Computed values

Task: estimate the DFT-PBE result for α-gallium(III) nitride(10-10) surface (8.4 Å slab).
Answer: computed smallest direct gap 1.575 eV
Measurements on bulk GaN (2H, P63mc) find a band gap of 3.4 eV.

Task: estimate the HSE06@PBE result for ordered Al0.5In0.5N(110) surface (space group #123) (6.6 Å slab).
Answer: computed smallest direct gap 2.507 eV
When Al0.5In0.5N (alloy, wurtzite, P63mc) is measured, the optical gap is 2.56 eV (film, sputtered on sapphire, degenerate n-type 10^20-10^21 cm-3, Burstein-Moss shifted).